DFT (r2SCAN) run on C at the Σ7 (0001) twist grain boundary in hcp Ru, substituting on the most open Ru site, one solute atom per 1.33 nm² (remark: this method missed its lab check; the solute relaxes over 1 Å off that site) finished: energy change on moving the solute from an interstitial site in bulk Ru to the segregation site = 0.59 eV